First-principles data

Hf2Zr5N7 (space group C2/m), under biaxial strain of +2.4% in the (010) plane; GGA-PBE; density of states within about 0.4 eV of the Fermi energy 0.319 states/eV per atom; total energy per atom referenced to zero strain 20.00 meV per atom; mean biaxial stress (tension positive) 10.64 GPa
PtNi3 (space group C2/m), moments aligned ferromagnetically; RPBE; density of states within about 0.4 eV of the Fermi energy 1.494 states/eV per atom; spin polarisation near the Fermi level -63.63 %; maximum local spin moment 0.809 μ_B
CaZrCo5Ni5 (space group Cmm2); DFT-LDA; density of states within about 0.4 eV of the Fermi energy 1.264 states/eV per atom; spin polarisation near the Fermi level -49.60 %; maximum local spin moment 1.458 μ_B
VPt2Si3 (space group Pmc21); GGA-PBEsol; density of states within about 0.4 eV of the Fermi energy 0.332 states/eV per atom
Sr2ZrRuO6 (space group P4/mbm); optB88-vdW; density of states within about 0.4 eV of the Fermi energy 0.429 states/eV per atom
Si3C2Ge (space group Cmc21); GGA-PBEsol; density of states within about 0.4 eV of the Fermi energy 0.209 states/eV per atom
Sb (space group P4/mmm); WC; density of states within about 0.4 eV of the Fermi energy 0.544 states/eV per atom
Al3B5Sb8 (space group Imm2); DFT-LDA; density of states within about 0.4 eV of the Fermi energy 0.263 states/eV per atom
HfTiCu2Ge2 (space group I4mm); revPBE; density of states within about 0.4 eV of the Fermi energy 0.373 states/eV per atom
Co3PtNi4Si4 (space group Pm), sheared by +1.2% between the [010] and [100] axes; vdW-DF (remark: doubtful); density of states within about 0.4 eV of the Fermi energy 0.619 states/eV per atom
TaSiC2 (space group P3m1), uniaxially strained by -4.5% along [11-20]; DFT-LDA; density of states within about 0.4 eV of the Fermi energy 0.365 states/eV per atom; total energy per atom referenced to zero strain 27.54 meV per atom; uniaxial stress (tension positive) -16.77 GPa
BaPbNb2O6 (space group I4/mmm); GGA-PBEsol; density of states within about 0.4 eV of the Fermi energy 0.297 states/eV per atom
MgCo6Ge6 (space group P6/mmm), +3% biaxial strain in the (0001) plane; RPBE; density of states within about 0.4 eV of the Fermi energy 0.561 states/eV per atom
VSn3S7Se (space group P3m1); r²SCAN; density of states within about 0.4 eV of the Fermi energy 0.266 states/eV per atom; spin polarisation near the Fermi level 77.68 %; maximum local spin moment 1.420 μ_B
RuCo2NiSi8 (space group Cmmm), under biaxial strain of +2% in the (001) plane; DFT-LDA; density of states within about 0.4 eV of the Fermi energy 0.356 states/eV per atom
NbW3S7Se (space group Pm), uniaxially strained by -2% along [100]; PBE+D3(BJ); density of states within about 0.4 eV of the Fermi energy 0.236 states/eV per atom; total energy per atom referenced to zero strain 5.100 meV per atom; uniaxial stress (tension positive) -4.492 GPa